DFT results

| Compound | Symmetry | Case | Method | Remark | Result |
|---|---|---|---|---|---|
| silicon(IV) oxide | #152 | α-quartz phase, (0001) biaxial tension with equal in-plane strains, zero out-of-plane normal stress | r2SCAN | - | out-of-plane strain at 14% biaxial strain -12.3 %; out-of-plane strain at 16% biaxial strain -15.3 %; out-of-plane strain at 18% biaxial strain -18.5 %; out-of-plane strain at 20% biaxial strain -21.9 %; out-of-plane strain at 22% biaxial strain -25.2 %; out-of-plane strain at 24% biaxial strain -28.6 % |
| wolfram | #229 | fully relaxed (123)[-1-11] shear deformation | r2SCAN | - | strain perpendicular to the slip plane at a shear strain of 1.4% 0.0 %; strain perpendicular to the slip plane at a shear strain of 3.5% 0.0 %; strain perpendicular to the slip plane at a shear strain of 7% 0.2 %; strain perpendicular to the slip plane at a shear strain of 10.5% 0.6 %; strain perpendicular to the slip plane at a shear strain of 14% 1.1 %; strain perpendicular to the slip plane at a shear strain of 17.5% 1.7 % |
| zinc monoxide | #186 | wurtzite, (10-10)[0001] shear, all other stress components relaxed | r2SCAN | past the first instability in r2SCAN | strain perpendicular to the slip plane at a shear strain of 31.5% -6.5 %; strain perpendicular to the slip plane at a shear strain of 32.6% -7.0 %; strain perpendicular to the slip plane at a shear strain of 35% -8.2 % |
| HfO2 | P21/c | baddeleyite structure, axes a < b < c, β = 100°, in shear on (110) along [001], other stresses relaxed | r2SCAN | - | strain perpendicular to the slip plane at a shear strain of 13.6% 0.7 % |
| elemental silicon | #227 | ordered alloy with aluminum at a site fraction x = 1/16 on the silicon sublattice, neutral Si15Al supercell, space group F-43m, (111)[11-2] shear, all other stress components relaxed | r2SCAN | - | strain perpendicular to the slip plane at a shear strain of 42% -1.9 % |
| aluminium | #225 | fully relaxed (110)[1-10] shear deformation | r2SCAN | past the first instability in r2SCAN | strain perpendicular to the slip plane at a shear strain of 20% -0.3 %; strain perpendicular to the slip plane at a shear strain of 21% -0.5 %; strain perpendicular to the slip plane at a shear strain of 21.9% -0.8 %; strain perpendicular to the slip plane at a shear strain of 22.8% -1.2 %; strain perpendicular to the slip plane at a shear strain of 24.5% -2.5 % |
| GaN | P63mc | ordered alloy with Sc on 1 of 2 Ga sites, wurtzite structure, neutral GaScN2 cell of symmetry P3m1, Sc fills whole (0001) planes, in shear on (10-10) along [-12-10], other stresses relaxed | r2SCAN | - | strain perpendicular to the slip plane at a shear strain of 21% 4.0 %; strain perpendicular to the slip plane at a shear strain of 24.5% 4.9 % |
| trisilicon tetranitride | #176 | structure type β-Si3N4, shear loading on (11-20) parallel to [0001], other σij = 0 | r2SCAN | - | strain perpendicular to the slip plane at a shear strain of 1.4% 0.0 %; strain perpendicular to the slip plane at a shear strain of 3.5% 0.0 %; strain perpendicular to the slip plane at a shear strain of 7% 0.0 %; strain perpendicular to the slip plane at a shear strain of 10.5% 0.0 %; strain perpendicular to the slip plane at a shear strain of 14% -0.1 %; strain perpendicular to the slip plane at a shear strain of 17.5% -0.1 % |
| InP | F-43m | in shear on (110) along [1-10], other stresses relaxed | r2SCAN | - | strain perpendicular to the slip plane at a shear strain of 21% -2.6 %; strain perpendicular to the slip plane at a shear strain of 24.5% -3.5 %; strain perpendicular to the slip plane at a shear strain of 28% -4.5 %; strain perpendicular to the slip plane at a shear strain of 31.5% -5.6 %; strain perpendicular to the slip plane at a shear strain of 35% -6.7 %; strain perpendicular to the slip plane at a shear strain of 38.5% -8.0 % |
| AlN | P63mc | wurtzite structure, under a constant hydrostatic tension of 2 GPa, in shear on (0001) along [1-100], other stresses relaxed, stress and strain counted from the hydrostatic state | r2SCAN | - | strain perpendicular to the slip plane at a shear strain of 1.4% 0.0 %; strain perpendicular to the slip plane at a shear strain of 3.5% 0.1 %; strain perpendicular to the slip plane at a shear strain of 7% 0.3 %; strain perpendicular to the slip plane at a shear strain of 10.5% 0.6 %; strain perpendicular to the slip plane at a shear strain of 14% 0.9 %; strain perpendicular to the slip plane at a shear strain of 17.5% 1.2 % |
| moly disilicide | #139 | C11b crystal, shear plane (001), shear direction [110], cell otherwise free to relax | r2SCAN | - | strain perpendicular to the slip plane at a shear strain of 21% 1.9 %; strain perpendicular to the slip plane at a shear strain of 24.5% 3.0 %; strain perpendicular to the slip plane at a shear strain of 26.2% 3.7 %; strain perpendicular to the slip plane at a shear strain of 28% 5.8 % |
| Ir | Fm-3m | in shear on (111) along [-1-12], other stresses relaxed | r2SCAN | past the first instability in r2SCAN | strain perpendicular to the slip plane at a shear strain of 17.5% 2.9 %; strain perpendicular to the slip plane at a shear strain of 19.1% 3.5 %; strain perpendicular to the slip plane at a shear strain of 21% 4.2 %; strain perpendicular to the slip plane at a shear strain of 24.5% 5.6 % |
| MgO | Fm-3m | in shear on (111) along [11-2], other stresses relaxed | r2SCAN | - | strain perpendicular to the slip plane at a shear strain of 1.4% 0.0 %; strain perpendicular to the slip plane at a shear strain of 3.5% 0.1 %; strain perpendicular to the slip plane at a shear strain of 7% 0.4 %; strain perpendicular to the slip plane at a shear strain of 10.5% 1.0 %; strain perpendicular to the slip plane at a shear strain of 14% 1.7 %; strain perpendicular to the slip plane at a shear strain of 17.5% 2.5 % |
| gallium sesquioxide | #12 | β-Ga₂O₃ prototype, setting b < c < a, β = 104°, shear in the (001)[010] slip system, other σij = 0 | r2SCAN | - | strain perpendicular to the slip plane at a shear strain of 14% 0.2 % |
| GaAs | F-43m | ordered alloy with Sb on 1 of 8 As sites, neutral Ga8As7Sb cell of symmetry F-43m, in shear on (111) along [11-2], other stresses relaxed | r2SCAN | - | strain perpendicular to the slip plane at a shear strain of 1.4% 0.0 %; strain perpendicular to the slip plane at a shear strain of 3.5% 0.0 %; strain perpendicular to the slip plane at a shear strain of 7% 0.1 %; strain perpendicular to the slip plane at a shear strain of 10.5% 0.1 %; strain perpendicular to the slip plane at a shear strain of 14% 0.2 %; strain perpendicular to the slip plane at a shear strain of 17.5% 0.2 % |
| C | Fd-3m | in shear on (001) along [110], other stresses relaxed | r2SCAN | - | strain perpendicular to the slip plane at a shear strain of 1.4% 0.0 %; strain perpendicular to the slip plane at a shear strain of 3.5% 0.1 %; strain perpendicular to the slip plane at a shear strain of 7% 0.4 %; strain perpendicular to the slip plane at a shear strain of 10.5% 0.9 %; strain perpendicular to the slip plane at a shear strain of 14% 1.6 %; strain perpendicular to the slip plane at a shear strain of 17.5% 2.4 % |